CsErO2 in P6_3/mmc, U: 5, valence: 3 by r2SCAN+U, with Er³⁺ and U = 5 eV → position of the highest occupied 4f level (r2SCAN+U) -3.2 eV, lowest empty 4f level in r2SCAN+U 5.5 eV
BaGdP2Pd2 in P6_3/mmc, U: 5, valence: 3 by r2SCAN+U, with Gd³⁺ and U = 5 eV → position of the highest occupied 4f level (r2SCAN+U) -8.0 eV, lowest empty 4f level in r2SCAN+U 3.8 eV